Q: What does HSE06+D3(BJ) give for SeTa2 (space group P4/nmm)?
A: The wavenumber of the lowest-lying optical phonon at the Brillouin zone centre (negative if imaginary) is 66.92 cm-1.

Task: estimate the r2SCAN meta-GGA result for L12 PdCu3 (space group Pm-3m).
Answer: wavenumber of the lowest-lying optical phonon at the Brillouin zone centre (negative if imaginary) 147.6 cm-1

Task: estimate the DFT (PBEsol) result for Al2As4Ga3P (space group R3m).
Answer: wavenumber of the lowest-lying optical phonon at the Brillouin zone centre (negative if imaginary) 45.50 cm-1

Q: What does DFT-LDA give for Al2BP3 (space group I-4m2)?
A: The wavenumber of the lowest-lying optical phonon at the Brillouin zone centre (negative if imaginary) is 119.4 cm-1.